Simulation summary

At the PBEsol on r2SCAN+rVV10 geometries level, anatase-type TiO<sub>2</sub> with Ti-site co-doping by 3 Ga and 3 Ta per 8 formula units (single quasirandom supercell with P1 symmetry at zero stress, a ≤ b along the ideal anatase axes) (remark: not checked against measurements) shows a mean Born effective charge of Ga along a of 3.41 e, a mean Born effective charge of Ga along b of 3.14 e, a mean Born effective charge of Ga along c of 3.70 e, a mean Born effective charge of O along a of -2.60 e, a mean Born effective charge of O along b of -2.80 e and a mean Born effective charge of O along c of -2.40 e. According to HSE06, C on Si's site next to Mg on Si's site in alpha-quartz SiO2 [P3221] (charge -1, spin 1/2, about C1 symmetry, nucleus: O with 2 Si at 1.61 to 1.62 Å, 2.52 Å from the atom with the most spin) has a net p spin on the atom (in its PAW sphere) of 0.038 electrons. At the transition-state theory on optB88-vdW//r2SCAN+rVV10 level, MoCl5 adsorbed on a full inhibitor layer of hexanethiol (bound by HexSH → C6H13S* + ½ H2; 6.1 per nm²) on clean (110) surface of tungsten (1.48 nm² of surface per supercell) (remark: not checked against measurements; each molecule is taken to wait as the bound ion; the adsorbed precursor is ionized, so this holds only at about one per cell; with estimated vibrations) shows a Arrhenius activation energy of molecular desorption (400 °C) of 1.13 eV, a log10 of the rate constant of molecular desorption in s⁻¹ (250 °C) of 5.9, a log10 of the rate constant of molecular desorption in s⁻¹ (400 °C) of 8.4 and a log10 of the rate constant of molecular desorption in s⁻¹ (550 °C) of 9.9. At the r2SCAN level, Be on Ga's site at the As core of the 30° Shockley partial in gallium arsenide [F-43m] (Burgers vector 1/6⟨112⟩, line along ⟨110⟩, glide plane (111), core structure: glide set, with its core atoms paired along the line, one defect per 16.0 Å of line) shows a distance from Be to its nearest atom (in the bulk, charge -1) of 2.29 Å and a Löwdin charge of Be (in the bulk, charge -1) of 1.36 e.